DFT results

crystal & case & method & remark & result \\
\hline
melt-quenched amorphous InGaZnO$_{4}$ (quench rate 3 K/ps) & O atom (bonded to 1 In and 2 Zn; 3.37 Å from the defect) at interstitial H (charge -1; as a hydroxyl; nearest metals Ga at 2.4 Å, Zn at 2.5 Å, Zn at 2.9 Å, Zn at 2.9 Å and Ga at 3.1 Å) & r2SCAN & such values missed their lab check; a learned potential made the glass; metals trap two of the electrons, and in HSE06 such forms are almost never as stable as charge +1; the sign means little, as η is near 1 & electric quadrupole coupling constant C_Q of the O-17 nucleus 3.96 MHz; quadrupolar asymmetry 0.93 \\
a-InGaZnO (In:Ga:Zn = 2:1:1) & O atom (bonded to 3 In and 1 Zn at 1.96 to 2.25 Å), defect-free, quenched sample 1 & r2SCAN & such values missed their lab check; a learned potential made the glass & electric quadrupole coupling constant C_Q of the O-17 nucleus 2.44 MHz; quadrupolar asymmetry 0.58 \\
a-InGaZnO (In:Ga:Zn = 3:1:2) & O atom (bonded to 3 In; 2.90 Å from the defect) at interstitial H (charge -1; as H on metal; nearest metals In at 1.7 Å, Ga at 2.9 Å, In at 3.0 Å, In at 3.4 Å and In at 3.4 Å) & HSE06 on r²SCAN geometries & such values missed their lab check; a learned potential made the glass; usually not the lowest form at this charge & electric quadrupole coupling constant C_Q of the O-17 nucleus 4.11 MHz \\